| Crystal | Case | Method | Remark | Result |
|---|---|---|---|---|
| H2O2 adsorbed on bare Pt(111) | coverage 0.94 per nm², reacted: split into 2 × OH (on Pt), 1 O-O bond opened | rev-vdW-DF2 | the same calculation in r2SCAN+rVV10 missed its lab check; other products may be lower | energy change on reactive adsorption of the gas-phase molecule (negative if exothermic) -2.44 eV |
| the aqueous cleavage of the Ge-Ge bond of Ge(OH)2-Ge on an edge of a ten-atom cage cut from germanium and capped with H, as on a (100) face (a cluster model of germanium) by water | 3 further explicit waters, in pure water, direct path with no adduct | ωB97M-V/SMD//B3LYP-D4 | this method missed its lab check; no saddle was found, so a constrained structure stands in for it | electronic energy of the first transition state relative to the separated reactants (Ge-O forms and Ge-Ge breaks) 84.7 kJ/mol |
| interstitial O near the interface of orthorhombic Hf0.5Zr0.5O2(100) on amorphous SiO2 | 5.6 Å into the orthorhombic Hf0.5Zr0.5O2 from interface 2, bonded to 2 Hf + 1 O at charge 0, bonded to 2 Hf + 1 Zr at charge -2 | TASK | one site in one model; the same calculation in HSE06 missed its lab check | U_eff (q = -1) -0.89 eV |
| reaction SiH₂Cl₂* → SiH₂Cl* + Cl* on Si-terminated NiSi₂(111) precovered with 5.2 CH₂CHCH₂ per nm² | surface cell area 1.15 nm² | r2SCAN+rVV10//rev-vdW-DF2 | not checked against measurements; the surface itself rearranges; the layer has a lower arrangement that the search missed; the search may have missed a lower arrangement of the layer | ΔEr (each adsorbed species calculated separately) -0.73 eV |